| compound | symmetry | case | theory | remark | result |
|---|---|---|---|---|---|
| IrSi (iridium monosilicide) | #62 | anti-site disordering, long-range atomic order 0.50, ordered limit 1, random limit 0 | GGA-PBEsol | the lattice partly rebuilt itself on relaxing; a cell changed shape, which a film might not allow; not fully relaxed | typical Ir–Ir nearest-neighbor distance 2.74 Å; typical distance d(Ir–Si) to the closest Si atom 2.35 Å; typical Si–Si nearest-neighbor distance 2.59 Å |
| a-Ir35Si65 | - | melt-quench model | GGA-PBEsol | a learned potential made the glass | typical nearest-neighbour Ir–Ir separation 2.87 Å; characteristic distance from Ir to its nearest Si neighbour 2.36 Å; typical nearest-neighbour Si–Si separation 2.46 Å |